DFT results

r2SCAN predicts that orthorhombic Al1 La2 Zn5 (#63) has an absorption cross section per particle volume (C_abs/V) for a small sphere immersed in water, 400 to 700 nm of 16 μm²/μm³ and an absorption cross section per particle volume (C_abs/V) for a small sphere immersed in water, 700 to 1350 nm of 5.3 μm²/μm³.
r2SCAN gives orthorhombic Ca1 Ge4 Sr1 (#71) an absorption cross section per particle volume (C_abs/V) for a small sphere immersed in water, 400 to 700 nm of 12 μm²/μm³ and an absorption cross section per particle volume (C_abs/V) for a small sphere immersed in water, 700 to 1350 nm of 13 μm²/μm³.
r2SCAN predicts that orthorhombic Cu1 Mg1 Sr2 Zn2 (#72) has an absorption cross section per particle volume (C_abs/V) for a small sphere immersed in water, 400 to 700 nm of 28 μm²/μm³ and an absorption cross section per particle volume (C_abs/V) for a small sphere immersed in water, 700 to 1350 nm of 5.3 μm²/μm³.
r2SCAN predicts that monoclinic C1 Mo1 Ta1 (#12) has an absorption cross section per particle volume (C_abs/V) for a small sphere immersed in water, 400 to 700 nm of 12 μm²/μm³ and an absorption cross section per particle volume (C_abs/V) for a small sphere immersed in water, 700 to 1350 nm of 4.2 μm²/μm³.
r2SCAN gives RhPd2AgIn4 (R-3m) an absorption cross section per particle volume (C_abs/V) for a small sphere immersed in water, 400 to 700 nm of 24 μm²/μm³ and an absorption cross section per particle volume (C_abs/V) for a small sphere immersed in water, 700 to 1350 nm of 6.0 μm²/μm³.
r2SCAN predicts that orthorhombic Sc1 Zr1 (#62) has an absorption cross section per particle volume (C_abs/V) for a small sphere immersed in water, 400 to 700 nm of 14 μm²/μm³ and an absorption cross section per particle volume (C_abs/V) for a small sphere immersed in water, 700 to 1350 nm of 4.8 μm²/μm³.
r2SCAN+rVV10 gives monoclinic In2 Sc3 Se6 (#12) an absorption cross section per particle volume (C_abs/V) for a small sphere immersed in water, 400 to 700 nm of 7.0 μm²/μm³ and an absorption cross section per particle volume (C_abs/V) for a small sphere immersed in water, 700 to 1350 nm of 2.1 μm²/μm³.
r2SCAN predicts that orthorhombic Ge4 Pd4 Zr3 (#71) has an absorption cross section per particle volume (C_abs/V) for a small sphere immersed in water, 400 to 700 nm of 12 μm²/μm³ and an absorption cross section per particle volume (C_abs/V) for a small sphere immersed in water, 700 to 1350 nm of 4.6 μm²/μm³.
r2SCAN gives orthorhombic Cr1 Mo3 (#65) an absorption cross section per particle volume (C_abs/V) for a small sphere immersed in water, 400 to 700 nm of 8.7 μm²/μm³ and an absorption cross section per particle volume (C_abs/V) for a small sphere immersed in water, 700 to 1350 nm of 2.9 μm²/μm³.
r2SCAN+rVV10 gives rhombohedral As3 C1 Te4 Y8 (#166) an absorption cross section per particle volume (C_abs/V) for a small sphere immersed in water, 400 to 700 nm of 11 μm²/μm³ and an absorption cross section per particle volume (C_abs/V) for a small sphere immersed in water, 700 to 1350 nm of 10 μm²/μm³.
r2SCAN gives monoclinic Ag5 Ga2 Zn5 (#12) an absorption cross section per particle volume (C_abs/V) for a small sphere immersed in water, 400 to 700 nm of 10 μm²/μm³ and an absorption cross section per particle volume (C_abs/V) for a small sphere immersed in water, 700 to 1350 nm of 2.0 μm²/μm³.
r2SCAN+rVV10 gives Sr4YTe5 (I4/m) an absorption cross section per particle volume (C_abs/V) for a small sphere immersed in water, 400 to 700 nm of 1.8 μm²/μm³ and an absorption cross section per particle volume (C_abs/V) for a small sphere immersed in water, 700 to 1350 nm of 7.1 μm²/μm³.
r2SCAN predicts that orthorhombic Ga3 Ir1 Sc4 (#25) has an absorption cross section per particle volume (C_abs/V) for a small sphere immersed in water, 400 to 700 nm of 18 μm²/μm³ and an absorption cross section per particle volume (C_abs/V) for a small sphere immersed in water, 700 to 1350 nm of 5.4 μm²/μm³.
r2SCAN predicts that cubic Pt1 Rh1 Sc1 Sn1 (#216) has an absorption cross section per particle volume (C_abs/V) for a small sphere immersed in water, 400 to 700 nm of 15 μm²/μm³ and an absorption cross section per particle volume (C_abs/V) for a small sphere immersed in water, 700 to 1350 nm of 9.1 μm²/μm³.
r2SCAN predicts that SrMg3Pd (Pm-3m) has an absorption cross section per particle volume (C_abs/V) for a small sphere immersed in water, 400 to 700 nm of 25 μm²/μm³ and an absorption cross section per particle volume (C_abs/V) for a small sphere immersed in water, 700 to 1350 nm of 10 μm²/μm³.
r2SCAN predicts that Pd3Cu2Zn (P-3m1) has an absorption cross section per particle volume (C_abs/V) for a small sphere immersed in water, 400 to 700 nm of 20 μm²/μm³ and an absorption cross section per particle volume (C_abs/V) for a small sphere immersed in water, 700 to 1350 nm of 4.8 μm²/μm³.
r2SCAN gives tetragonal B2 C1 Pr1 Rh2 (#139) an absorption cross section per particle volume (C_abs/V) for a small sphere immersed in water, 400 to 700 nm of 15 μm²/μm³ and an absorption cross section per particle volume (C_abs/V) for a small sphere immersed in water, 700 to 1350 nm of 7.0 μm²/μm³.
r2SCAN gives Cu2Au8Al (C2/m) an absorption cross section per particle volume (C_abs/V) for a small sphere immersed in water, 400 to 700 nm of 28 μm²/μm³ and an absorption cross section per particle volume (C_abs/V) for a small sphere immersed in water, 700 to 1350 nm of 1.7 μm²/μm³.
r2SCAN+rVV10 predicts that orthorhombic Cd1 Cs2 Sb2 Zn1 (#72) has an absorption cross section per particle volume (C_abs/V) for a small sphere immersed in water, 400 to 700 nm of 7.6 μm²/μm³ and an absorption cross section per particle volume (C_abs/V) for a small sphere immersed in water, 700 to 1350 nm of 1.3 μm²/μm³.
r2SCAN predicts that cubic Al1 Co1 Hf1 Ni1 (#216) has an absorption cross section per particle volume (C_abs/V) for a small sphere immersed in water, 400 to 700 nm of 14 μm²/μm³ and an absorption cross section per particle volume (C_abs/V) for a small sphere immersed in water, 700 to 1350 nm of 3.7 μm²/μm³.
r2SCAN predicts that tetragonal Pt3 Si4 Ta1 Y2 (#115) has an absorption cross section per particle volume (C_abs/V) for a small sphere immersed in water, 400 to 700 nm of 16 μm²/μm³ and an absorption cross section per particle volume (C_abs/V) for a small sphere immersed in water, 700 to 1350 nm of 4.9 μm²/μm³.
r2SCAN gives monoclinic In1 Pd4 Pt2 (#12) an absorption cross section per particle volume (C_abs/V) for a small sphere immersed in water, 400 to 700 nm of 16 μm²/μm³ and an absorption cross section per particle volume (C_abs/V) for a small sphere immersed in water, 700 to 1350 nm of 3.0 μm²/μm³.
r2SCAN predicts that orthorhombic Ba1 Mg1 Sn2 (#62) has an absorption cross section per particle volume (C_abs/V) for a small sphere immersed in water, 400 to 700 nm of 11 μm²/μm³ and an absorption cross section per particle volume (C_abs/V) for a small sphere immersed in water, 700 to 1350 nm of 3.5 μm²/μm³.
r2SCAN predicts that orthorhombic P1 Pt1 Sc2 (#38) has an absorption cross section per particle volume (C_abs/V) for a small sphere immersed in water, 400 to 700 nm of 11 μm²/μm³ and an absorption cross section per particle volume (C_abs/V) for a small sphere immersed in water, 700 to 1350 nm of 6.4 μm²/μm³.